Compound	System	Method	Remark	BE(C 1s) relative to E_vac of the surface prior to adsorption (single-line experimental calibration) [eV]
hydroxylated monoclinic HfO2(-111), with 2.3 terminal OH, 2.3 bridging OH and 2.3 H2O per nm²	C atom (in C5H7O2; bonded to O and 2 C; one of 2 alike) of reacted acetylacetone (enol) (split into C5H7O2 (on Hf) and H (on O)), coverage 0.76 per nm²	r2SCAN ΔSCF on r2SCAN+rVV10 geometries	its lab check passed, but had no case like this; other products may be lower	291.84
hydroxylated α-cristobalite SiO2(101) (single silanols, 4.9 OH/nm²)	C atom (in C10H10O3Sc; bonded to H, 2 C and Sc; C-C 1.47 to 1.52 Å, C-Sc 2.31 Å) of the adsorbed product of the step O-Sc(C5H5)2* + O3 → O-Sc(C5H5)(C5H5O3)* (earlier: ScCp3 binds at O-H and loses Cp as CpH), adsorbed at an areal density of 0.61/nm²	r2SCAN ΔSCF on r2SCAN+rVV10 geometries	its lab check passed, but had no case like this; the product may have lower forms	288.97